## FeB4 (P63/mmc), (10-10) surface, 4.9 Å film
HSE06 results
calculated bandgap: 0.00 eV
expt.: bulk FeB4 (phase not stated): band gap 0 eV (a metal, no gap)